Q: What does optB88-vdW//rev-vdW-DF2 give for *CHCCHCC → *CCCHCC + *H on the Al/Ru-terminated RuAl(110) facet (remark: not checked against measurements)?
A: The surface reaction energy ΔE, each adsorbate in its own cell is 0.29 eV.

Q: What does optB88-vdW//rev-vdW-DF2 give for the reaction HfH(cyclo[CCHCHCHCH])Cl* → HfH(cyclo[CCHCHCHCH])* + Cl* on Hf/N-terminated HfN(100) (remark: this method puts whole depositions too far uphill)?
A: The surface reaction energy ΔE, each adsorbate in its own cell is 0.63 eV.

Task: estimate the RPBE//rev-vdW-DF2 result for the decomposition of surface-bound Al(C$_{2}$H$_{5}$)Cl to surface-bound AlCl and C$_{2}$H$_{5}$ on aluminum-terminated Ni$_{2}$Al$_{3}$(10-11) (remark: this method puts whole depositions too far uphill).
Answer: surface reaction energy ΔE, each adsorbate in its own cell -0.54 eV

Q: What does r2SCAN+rVV10//rev-vdW-DF2 give for *CH$_{2}$NH$_{2}$ → *CHNH$_{2}$ + *H on the Si/Ti-terminated Ti$_{5}$Si$_{3}$(0001) facet (remark: not checked against measurements; run without spin, with rev-vdW-DF2's change with spin added; the program warned about an electronic state)?
A: The surface reaction energy ΔE, each adsorbate in its own cell is -0.78 eV.

Q: What does RPBE//rev-vdW-DF2 give for SiH$_{2}$Br$_{2}$* → SiHBr$_{2}$* + H* on W(110) (remark: not checked against measurements)?
A: The surface reaction energy ΔE, each adsorbate in its own cell is -0.41 eV.

Q: What does rev-vdW-DF2 give for CoSi$_{2}$(110), Co/Si-terminated: cyclo[CH(SiI)CHCHCHCH]* → cyclo[CH(Si)CHCHCHCH]* + I* (remark: not checked against measurements)?
A: The surface reaction energy ΔE, each adsorbate in its own cell is -0.22 eV.

Q: What does r2SCAN on r2SCAN+rVV10 geometries give for the reaction Se-Se + HBr → Se-Br + H-Se of one molecule with one Se-Se bond in GeSe$_{2}$ in non-crystalline form (at one 2.34 Å bond picked as typical, with the attacked Se bonded to 1 Se and 1 Ge, and the leaving Se to 1 Se and 1 Ge at an angle of 102° to the bond) (remark: the same calculation in r2SCAN+rVV10 missed its lab check on reaction energies; a learned potential made the glass; the attacked bond doesn't fully break)?
A: The net reaction energy E$_{rxn}$ (reference: molecule in vacuum and empty glass matrix, negative values favorable) is 0.63 eV.

Task: estimate the HSE06-D3(BJ)//r2SCAN+rVV10 result for the reaction Ge2H5* + H* → GeH2* + GeH4(g) (elimination from an adsorbed fragment; the group's GeH3 leaves with the other site's H, and its Ge atom bonds to that site) at two bonded surface atoms (Si-Ge2H5 and Si-H) on otherwise H-passivated Si(110) surface (1.25 nm² cell) (remark: not checked against measurements).
Answer: ΔE$_{rxn}$ (to separated products) 1.98 eV, reaction energy excluding product desorption 1.75 eV and ΔE for desorption of the volatile product 0.23 eV

Task: estimate the RPBE//rev-vdW-DF2 result for the reaction Ir(chd)* → Ir* + chd* on Ir(100) (chd: 1,3-cyclohexadiene) (remark: this method puts whole depositions too far uphill).
Answer: surface reaction energy ΔE, each adsorbate in its own cell 0.52 eV

Q: What does RPBE//rev-vdW-DF2 give for the reaction Rh(MeCp)* → Rh(cyclo[C(CH2)CHCHCHCH])* + H* on Rh(211) precovered with 5.6 O per nm² (1.07 nm² cell) (remark: this method puts whole depositions too far uphill; the search may have missed a lower arrangement of the layer)?
A: The surface reaction energy ΔE, each adsorbate in its own cell is 0.06 eV.

Task: estimate the r2SCAN+rVV10//rev-vdW-DF2 result for the reaction AlH(CH3)2* → Al(CH3)2* + H* on Al-terminated γ-TiAl(110) precovered with 10.2 CH3 per nm² (1.37 nm² cell) (remark: this method puts whole depositions too far uphill; the surface itself rearranges; an adsorbed state may be short-lived; it may split as it lands; a bond is so stretched that an adsorbate may be little more than its pieces; the layer rearranges into a higher form than its reference, and a lower one may exist; the layer rearranges into a lower form than its reference; the layer has a lower arrangement that the search missed; may include a further rebuilding of the surface; the slab's lower magnetic state isn't used).
Answer: surface reaction energy ΔE, each adsorbate in its own cell -0.50 eV

Q: What does PBE0-D3(BJ) on r2SCAN+rVV10 geometries give for the reaction Si-O + H2 → Si-H + H-O of one molecule with one Si-O bond in amorphous SiOₓ with x = 1.75 (modelled as Si40O70) (at one 1.62 Å bond picked as typical, with the attacked Si bonded to 4 O, and the leaving O to 2 Si at an angle of 125° to the bond) (remark: the same calculation in r2SCAN+rVV10 missed its lab check on reaction energies; the glass is a bond-switching model)?
A: The net reaction energy E$_{rxn}$ (reference: molecule in vacuum and empty glass matrix, negative values favorable) is 1.51 eV.

Task: estimate the optB88-vdW//rev-vdW-DF2 result for the reaction Al(C2H5)(Cp)* → Al(C2H5)* + (Cp)* on Al/Sc-terminated Al3Sc(111) (remark: this method puts whole depositions too far uphill).
Answer: surface reaction energy ΔE, each adsorbate in its own cell -0.85 eV

Q: What does RPBE//rev-vdW-DF2 give for the reaction Ta(NH2)Cp(CO)3* → Ta(NH2)Cp(CO)2* + CO* on N-terminated ε-TaN(10-11) (remark: this method puts whole depositions too far uphill)?
A: The surface reaction energy ΔE, each adsorbate in its own cell is -1.45 eV.

Q: What does RPBE//rev-vdW-DF2 give for the reaction dmap* → CH3N(CH3)CH2C(CH3)O* + H* on Al/Cu-terminated θ-CuAl2(101) (dmap: 1-dimethylamino-2-propoxide) (remark: not checked against measurements)?
A: The surface reaction energy ΔE, each adsorbate in its own cell is 0.86 eV.

Task: estimate the optB88-vdW//rev-vdW-DF2 result for the reaction cyclo[CCCHCHCH]* → CHCHCHCC* on Al/Cu-terminated η2-CuAl(001) (axes b < c < a) (remark: not checked against measurements; the surface itself rearranges).
Answer: surface reaction energy ΔE, each adsorbate in its own cell 1.12 eV